Calculated properties

Q: What does r2SCAN give for Gd(SeO4)Cl (space group No. 12)?
A: The magnetic moment is 1.00 μB/atom.

Task: estimate the r2SCAN result for Mg2Ag3Ga (space group No. 65).
Answer: spectral position of the reflectivity minimum 560 nm and reflectivity at the dip 68 %

Q: What does r2SCAN give for Sr13Al6Si8O (space group No. 12)?
A: The elastic stiffness constant C44 is 32.4 GPa, the elastic stiffness constant C55 is 34.9 GPa, the elastic stiffness constant C66 is 30.7 GPa, the elastic stiffness constant C15 is -4.0 GPa, the elastic stiffness constant C25 is 2.5 GPa and the elastic stiffness constant C35 is -8.3 GPa.

Task: estimate the r2SCAN+U result for KFeGaF6 (space group No. 15).
Answer: mean Fe spin magnetic moment including the spin polarization it induces 4 μB

Task: estimate the r2SCAN+rVV10 result for BaCrC (space group No. 129).
Answer: EFG tensor eigenvalue Vzz for Ba -16.4 ×10²¹ V/m², (Vxx − Vyy)/Vzz at the Ba site 0.00, modulus of the barium nuclear quadrupole coupling e²Qq/h 93.6 MHz, highest-frequency Ba NQR line 46.8 MHz, EFG tensor eigenvalue Vzz for Cr 9.03 ×10²¹ V/m² and (Vxx − Vyy)/Vzz at the Cr site 0.00

Task: estimate the r2SCAN result for TiFeRuSi (space group No. 216).
Answer: electron DOS effective mass 1.9 m₀, effective density of states in the conduction band at 300 K 6.4e+19 cm^-3, energy difference between the first and second conduction bands 0.05 eV, hole mass 0.40 m₀, hole DOS mass mdh 0.81 m₀ and effective valence band density of states (300 K) 1.8e+19 cm^-3

Task: estimate the HSE06 result for TiNb2S6 (space group No. 12).
Answer: calculated bandgap energy 0.00 eV

Task: estimate the r2SCAN result for Pr2Pd2Pb (space group No. 127) (remark: metallic, and in good metals electrons carry most of the heat).
Answer: ratio of bulk modulus to shear modulus 2.79, longitudinal sound velocity vL 3.55 km/s, transverse sound velocity 1.75 km/s, mean sound velocity vm 1.96 km/s, θ_Debye 201 K and minimal lattice thermal conductivity (k_min) 0.46 W/(m K)

Task: estimate the r2SCAN result for SrIrPdGa2 (space group No. 119).
Answer: absorption cross section per particle volume (C_abs/V) for a small sphere immersed in water, 400 to 700 nm 22 μm²/μm³ and absorption cross section per particle volume (C_abs/V) for a small sphere immersed in water, 700 to 1350 nm 6.8 μm²/μm³

Q: What does r2SCAN give for Hf2ZrIr3 (space group Cmmm)?
A: The number of 5d electrons per hafnium atom in filled states is 2.9, the barycentre of the filled part of the Hf 5d band referenced to the Fermi energy is -3.65 eV, the number of 4d electrons per zirconium atom in filled states is 2.9, the barycentre of the filled part of the Zr 4d band referenced to the Fermi energy is -3.23 eV, the number of 5d electrons per iridium atom in filled states is 8.0 and the barycentre of the filled part of the Ir 5d band referenced to the Fermi energy is -3.51 eV.

Q: What does r2SCAN give for Rb2SbB3O8 (space group No. 14)?
A: The enthalpy of formation is -2.30 eV/atom.

Task: estimate the r2SCAN+rVV10 result for the 119Sn Mössbauer spectrum of Na2SnGeP2 (space group P3m1).
Answer: Sn IS vs. CaSnO3 or SnO2 2.16 mm/s, electric quadrupole splitting at the tin nucleus 1.41 mm/s, EFG tensor eigenvalue Vzz for Sn -17.0 ×10²¹ V/m² and (Vxx − Vyy)/Vzz at the Sn site 0.00